When the oxygen self-interstitial (O<sub>i</sub>) in bixbyite indium oxide (charge -2, C3 symmetry, local vibrational mode: the highest of 3, 2-fold degenerate) is calculated with r2SCAN (remark: its lab check passed, but had no case like this), the isotope shift of the harmonic wavenumber (¹⁸O in place of ¹⁶O at the defect's O) is -5.3 cm-1.
When N on S's site next to Nb on Mo's site in 2H-MoS2 (P63/mmc) (2H polytype, at the measured lattice, charge -1, Cs symmetry, local vibrational mode: the 2nd highest of 4) is calculated with r2SCAN, the isotope shift of the harmonic wavenumber (¹⁵N in place of ¹⁴N at the defect's N) is -17.9 cm-1.